First-principles data

formula & case & functional & remark & reactive adsorption energy from the gas (negative if exothermic) [eV] \\
\hline
enol H(hfac) adsorbate on a clean MgO(100) surface & coverage 0.71 per nm², reacted: split into C5HO2F6 (on Mg) and H (on O), 1 O-H bond opened & RPBE-D3//r²SCAN+rVV10 & not checked against measurements; other products may be lower & -1.74 \\
SiH$_2$I$_2$ on the unpassivated (10$\bar{1}$0) face of wurtzite ZnO & coverage 0.75 per nm², reacted: split into SiH2I (on O and Zn) and I (on Zn), 1 I-Si bond opened & RPBE-D3//r²SCAN+rVV10 & not checked against measurements; other products may be lower & -2.99 \\
trisilylamine adsorbed on fluorinated anatase TiO2(101), with 5.2 terminal F and 5.2 bridging F per nm² & coverage 0.86 per nm², reacted: split into Si3NH7F (with F from the surface, on F) and H2 (unbound), 2 Si-H bonds opened and 1 H-H bond formed & rev-vdW-DF2//r²SCAN+rVV10 & not checked against measurements; electrons probably enter the slab's conduction band, so it's sensitive to the cell and method; other products may be lower & -1.38 \\
CO on θ = 0.25 ML O (fcc hollows, 2×2) on Pt(111) & coverage 0.94 per nm², reacted: CO2 (with O from the surface, unbound) & r²SCAN+rVV10 & not checked against measurements; other products may be lower & -2.23 \\
acetylacetone (enol) adsorbed on hydroxylated monoclinic ZrO2(-111), with 2.3 terminal OH, 2.3 bridging OH and 2.3 H2O per nm² & coverage 0.75 per nm², reacted: split into C5H7O2 (on Zr) and H (on O), 1 O-H bond opened & RPBE-D3//r²SCAN+rVV10 & not checked against measurements; other products may be lower & -1.08 \\
ClF$_3$ on Si(111) whose top Si atoms each carry one CH$_3$ & coverage 0.87 per nm², reacted: split into FCl (unbound), CH3F (with CH3 from the surface, unbound) and F (on Si), 2 Cl-F bonds opened & HSE06-D3//r²SCAN+rVV10 & not checked against measurements & -4.70 \\
adsorbed HBr on clean TiC(100) & coverage 0.82 per nm², reacted: split into Br (on Ti) and H (on C), 1 Br-H bond opened & r²SCAN+rVV10 & this method missed its lab check; other products may be lower & -1.69 \\
O$_3$ on sphalerite-type ZnS(110) with one H$_2$S per top Zn, a third of which are split into SH and H & coverage 0.82 per nm², reacted: split into O2H (with H from the surface, on S) and SOH (with SH from the surface, on Zn), 1 O-O bond opened & rev-vdW-DF2//r²SCAN+rVV10 & not checked against measurements; other products may be lower & -3.21 \\
HCOOH over fluorinated c-In$_2$O$_3$(111) (bixbyite, 3.4 F_br per nm²) & coverage 0.56 per nm², reacted: split into CHO2 (on In) and H (on O), 1 O-H bond opened & rev-vdW-DF2//r²SCAN+rVV10 & not checked against measurements; other products may be lower & -1.55 \\
adsorbed PH$_3$ on clean IrO$_2$(110) & coverage 0.83 per nm², reacted: split into PH2 (on Ir and O) and H (on Ir), 1 P-H bond opened & RPBE & the same calculation in r2SCAN+rVV10 missed its lab check; the thin slab distorts; other products may be lower & -1.57 \\
CF$_2$ on the (0001) face of α-quartz SiO$_2$ with 9.7 F per nm² & coverage 0.70 per nm², reacted: CF3 (with F from the surface, on Si) & ωB97M-V//r²SCAN+rVV10 & not checked against measurements; other products may be lower & -0.61 \\
SF$_6$ adsorbate on an unpassivated Si$_{0.5}$Ge$_{0.5}$(100) substrate, p(2×2) buckled-dimer reconstruction & coverage 0.82 per nm², reacted: split into SF3 (on Ge), F (on Ge) and 2 × F (on Si), 3 S-F bonds opened & ωB97M-V//r²SCAN+rVV10 & the same calculation in r2SCAN+rVV10 missed its lab check; one random arrangement of the alloy; other products may be lower & -7.86 \\
SiH2Cl2 adsorbed on hydroxylated α-Al2O3(1-102), with 4.1 terminal OH and 4.1 bridging OH per nm² & coverage 0.82 per nm², reacted: split into SiH2Cl (on O) and Cl (on Al), 1 Si-Cl bond opened & r²SCAN+rVV10 & not checked against measurements; other products may be lower & -1.84 \\
SiBr$_4$ precursor or reactant on an unpassivated monoclinic HfO$_2$($\bar{1}$11) surface & coverage 0.76 per nm², reacted: split into SiBr3 (on Hf and O) and Br (on Hf), 1 Br-Si bond opened & ωB97M-V//r²SCAN+rVV10 & not checked against measurements; other products may be lower & -3.35 \\
MoF$_6$ on the clean TiN(111) surface, Ti-terminated & coverage 1.08 per nm², reacted: split into MoF2 (on Ti) and 4 × F (on Ti), 4 Mo-F bonds opened & vdW-DF2 & the same calculation in r2SCAN+rVV10 missed its lab check; other products may be lower & -12.19 \\
Ti(NMe2)4 adsorbed on Ge(100)-(2×1), with one OH and one H on each dimer, and every OH on the same side of the row & coverage 0.78 per nm², reacted: split into TiC6H19N3O (with OH from the surface, unbound) and C2H6N (on Ge), 1 Ti-N bond opened & ωB97M-V//r²SCAN+rVV10 & not checked against measurements; other products may be lower & -1.61 \\
adsorbed CF$_2$ on amorphous Ta$_2$O$_5$ at an OH coverage of 4.7 groups per nm² & coverage 0.79 per nm², reacted: CHF2 (with H from the surface, on O) & RPBE-D3//r²SCAN+rVV10 & not checked against measurements; one small patch, and a learned potential made the glass; the surface is metastable, as it has a lower form; other products may be lower & -3.06 \\
ZrCl$_4$ on GaN(10$\bar{1}$0) with each top-layer Ga capped by one F and each top-layer N by one H & coverage 1.01 per nm², reacted: ZrFCl4 (with F from the surface, on F and Ga) & rev-vdW-DF2//r²SCAN+rVV10 & not checked against measurements; other products may be lower & -1.42 \\
ClF$_3$ on clean Pd(111) & coverage 0.95 per nm², reacted: split into Cl (on Pd) and 3 × F (on Pd), 3 Cl-F bonds opened & rev-vdW-DF2 & the same calculation in r2SCAN+rVV10 missed its lab check & -5.79 \\
SiH(NMe2)3 adsorbed on fluorinated rutile SnO2(110), with 4.7 terminal F and 4.7 bridging F per nm² & coverage 0.78 per nm², reacted: its Si on 1 F, rearranged, and in the adsorbate 1 Si-H bond opened and 1 N-H bond formed & r²SCAN+rVV10 & not checked against measurements; electrons probably enter the slab's conduction band, so it's sensitive to the cell and method; depends on the slab's thickness; other products may be lower & -3.32 \\
BCl3 adsorbed on AlN(10-10), with one F on each top Al and one H on each top N & coverage 1.08 per nm², reacted: split into BFCl2 (with F from the surface, unbound) and Cl (on Al), 1 B-Cl bond opened & HSE06-D3//r²SCAN+rVV10 & not checked against measurements; other products may be lower & -0.87 \\